F at a vacancy trap on the Si sublattice of orthorhombic titanium monosilicide (TiSi) in Pnma, No. 62 (F next to 3 Ti) was studied in DFT-r2SCAN, where its shortest fluorine-titanium distance equals 1.96 Å and its distance from F to the nearest ideal Si lattice site (vacant) equals 0.87 Å.